Task: estimate the HSE06 result for a neutral Cd vacancy (VCd) (site 1 of 2) in monoclinic CdZn2S3 [Cm] (cell size N_atoms = 36) (remark: doubtful: the run may have ended in a false, metastable or unconverged electronic or spin state).
Answer: computed widest band gap in the vicinity of the Fermi level 2.736 eV and computed occupied-unoccupied gap 0.000 eV

Q: What does optB88-vdW give for the (11-20) face of hexagonal SrAs [P-6m2] (7.2 Å thick)?
A: The work function is 3.1 eV.

Task: estimate the rVV10 result for AsNbO4 [P-1] (remark: doubtful).
Answer: m_h* (harmonic average over directions) 1.772 m₀

Task: estimate the DD-r2SCANH result for Ge13Si [R3].
Answer: computed widest band gap in the vicinity of the Fermi level 0.773 eV and computed occupied-unoccupied gap 0.773 eV

Q: What does PBEsol give for neutral antisite Sc on the vanadium sublattice (Sc_V) in hexagonal ScV2B6 [P6/mmm] (cell size N_atoms = 27)?
A: The DOS near E_F (about ±0.4 eV) is 0.236 states/eV per atom.

Task: estimate the HSE06 result for Ca substituting for Sr in Sr2Au4Ge3Sb [C222] (1 in 6).
Answer: energy of substitution 0.3 eV

Q: What does HISS give for a Ga dopant on an Au site (GaAu) in tetragonal TiRhPtAu [I-4m2] (substituted fraction x = 1/8)?
A: The DOS near E_F (about ±0.4 eV) is 0.323 states/eV per atom.

Task: estimate the PBEsol result for the (11-20) face of trigonal SrMg2F6 [P-31m] (7.9 Å thick).
Answer: mean nearest-neighbour distance 1.997 Å, film thickness measured between the outermost atomic centers 6.963 Å and closest atom–atom distance 1.897 Å

Task: estimate the AM05 result for a neutral interstitial H atom (H_i) in monoclinic WPt2Ni2 [C2/m] (vs. pure elements, 30 atoms/cell) (remark: doubtful: it includes the strain energy of another functional's geometry).
Answer: defect formation enthalpy ΔH_f 0.1 eV

Task: estimate the MVS result for Mg2LaPrPt2In6 [Pmm2].
Answer: DOS near E_F (about ±0.4 eV) 0.431 states/eV per atom, spin polarisation near the Fermi level 62.58 % and max. atomic spin moment m_s 2.204 μ_B

Task: estimate the HSE06 result for tetragonal TiRh4Al5 [P4/mmm] (remark: doubtful: it includes the strain energy of another functional's geometry).
Answer: formation energy from the elements -1.2 eV atom⁻¹

Q: What does SCAN give for the (100) surface of AlB2PAs2 [Imm2] (3.5 Å film)?
A: The EA is 4.0 eV.